a 4-atom Al cluster on monolayer 1T-PtSe2 (unreacted with the surface) was studied in HSE06+D3(BJ)//r2SCAN+rVV10 (remark: the same calculation in r2SCAN+rVV10 missed its lab check; rests on an intact structure that is metastable against reacting with the surface; the flat form isn't level), where its energy of the heaped or upright form less the flat-lying form equals 0.13 eV.